First-principles data

HfNi11P (C2/m), neutral nickel vacancy (V_Ni) (next to 8 Ni and 2 P), 26-atom cell
functional: r2SCAN
electronic density of states near the Fermi level (within about 0.4 eV): 1.308 states/eV per atom

Hf2GaN (R3m), (11-20) surface, 7.9 Å film
functional: r2SCAN
surface formation energy: 2.04 J/m2

InGa4P4As (R3m), neutral As-on-Ga antisite (site 4 of 4), 30-atom cell
functional: HSE06
calculated widest gap in the density of states around EF: 0.784 eV
calculated occupied-unoccupied gap: 0.784 eV

LaAl2Sn2 (Fmmm)
functional: PBEsol
electronic density of states near the Fermi level (within about 0.4 eV): 0.690 states/eV per atom

Ag2HgSnS2Se2 (C2)
functional: r2SCAN
ΔHf: -0.31 eV per atom

PtPdNi2 (R3m)
functional: HSE06
magnetic moment per atom: 0.64 μ_B/atom

CaGa2Sn (P4/mmm)
functional: AM05
electronic density of states near the Fermi level (within about 0.4 eV): 0.473 states/eV per atom

Ti2FePt2CuAl2 (P-4m2), lithium incorporated on the copper sublattice (Li_Cu), 1 in 4
functional: r2SCAN
electronic density of states near the Fermi level (within about 0.4 eV): 0.454 states/eV per atom
spin polarization near the Fermi level: 8.55 %
total magnetic moment per cell: 7.023 μB
maximum site-projected spin moment: 2.122 μB

Ir3RhIn4 (I4/mmm), neutral nitrogen in an interstitial position (N_i), 32-atom cell, from the pure elements
functional: r2SCAN+SOC
remark: doubtful: it includes the strain energy of another functional's geometry
E_f: 3.24 eV

magnesium zirconate (MgZrO3) (Pnma)
functional: HSE06
ΔHf: -3.15 eV per atom

TiV2MoO10 (P4), neutral oxygen vacancy (Vac_O) (next to 1 Mo and 1 V), 28-atom cell
functional: HSE06
remark: doubtful: differences from other cells or methods may come from unequal k-meshes, smearings or other settings
maximum site-projected spin moment: 0.743 μB

TiGeO4, (100) film, about 9 Å thick (on the ordered crystal's own axes)
functional: HSE06
calculated Eg^dir: 4.423 eV

Ti2PtSe6 (P-31m)
functional: vdW-DF2
ΔHf: -0.82 eV per atom

Sb4S3Te3 (P2/m), freestanding sheet, 1 layer
functional: rVV10
ΔHf: -0.12 eV per atom

(110) Mn2Fe3Pt2Ni3 surface (P4mm), 3.7 Å film
functional: r2SCAN+rVV10
remark: not the ground state
WF: 4.66 eV

Pt2B (P6_3/mmc), tantalum incorporated on the platinum sublattice (Ta_Pt), 1 in 16
functional: r2SCAN
substitution energy: -0.44 eV

Cs3RhF6 (R-3), neutral fluorine vacancy (V_F), 30-atom cell, from the pure elements
functional: HSE06
remark: doubtful: it includes the strain energy of another functional's geometry
E_f: 4.14 eV

(010) Ga5P3As2 surface (Cm), 5.9 Å film
functional: HSE06
surface formation energy: 0.82 J/m2

Cu2MnGeS4 (Pmn21), neutral Ge-on-Mn antisite, 32-atom cell, from the pure elements
functional: vdW-DF
remark: doubtful: it includes the strain energy of another functional's geometry
E_f: 2.01 eV

Hf4Ta4Ga3Si (P2)
functional: r2SCAN
Ga–neighbour distance averaged over the 10 closest atoms: 2.721 Å
Si–neighbour distance averaged over the 10 closest atoms: 2.697 Å

triclinic CaGe2O5, rhenium incorporated on the calcium sublattice (Re_Ca), 1 in 4
functional: LDA
total magnetic moment per cell: 3.074 μB
maximum site-projected spin moment: 2.554 μB

(100) InAu2Sb surface (Pmmn), 4.3 Å film
functional: LDA
WF: 4.49 eV

B2 uranium arsenide, neutral uranium vacancy (V_U), 32-atom cell, As-rich
functional: PET-OMat-S (machine-learned potential)
E_f: -0.73 eV

MgPd14In (P4/mmm), neutral boron in an interstitial position (B_i), 32-atom cell
functional: r2SCAN
displacement d_max of the most displaced host atom: 0.191 Å